DFT results

Calculations on MgPd6In (P4/mmm) with AM05 (remark: doubtful: it includes the strain energy of another functional's geometry) yield an E_form of -0.44 eV atom⁻¹.
Calculations on InBiSe2 (R3m) (under uniaxial strain of +1% in the [1-100] direction) with TASK yield a harmonic average of the effective mass of holes over crystal directions of 0.218 m₀.
Calculations on U3O8 (Cmmm) with MS1 (remark: doubtful) yield an electronic density of states near the Fermi level (within about 0.4 eV) of 0.395 states/eV per atom and a spin polarization around the Fermi energy of 95.32 %.
With DFT-HSE06, we obtain for AuCu3-type UIr3 a bulk modulus B0 of 314 GPa.
With PET-MAD-S 1.6 (machine-learned potential), we obtain for Mg2PbH6 (P-31m) a C44 of 30.05 GPa, an isotropic Poisson ratio (VRH) of 0.261, a longitudinal acoustic velocity (polycrystalline average) of 4.167 km s⁻¹, a S-wave velocity of the polycrystalline material of 2.371 km s⁻¹ and an elastic Debye temperature θD of 337.4 K.
With DFT-HSE06, we obtain for Zr4RuSi4 (C2/m) a calculated E_gap of 0.00 eV.
With DFT-HSE06, we obtain for Sr3PSb (Pmmn) an E_form of -1.17 eV atom⁻¹.
With HSE06+D3, we obtain for CS2 (Pnma) a maximum first-shell bond length around sulfur of 1.542 Å.
With TASK, we obtain for SnSb3 (R-3m) an electronic density of states near the Fermi level (within about 0.2 eV) of 0.252 states/eV per atom.
With DFT-PBEsol, we obtain for SrMnGa3 (Pm-3m) an E_form of -0.35 eV atom⁻¹.
With DFT-PBEsol, we obtain for Ta2O5 (Pmmn) a maximum first-shell bond length around tantalum of 2.195 Å.
With HSE06@PBE, we obtain for a 2D slab of PbI2 (both in-plane lattice constants changed by -1%) a calculated smallest valence-to-conduction band gap at the same k-point of 3.585 eV.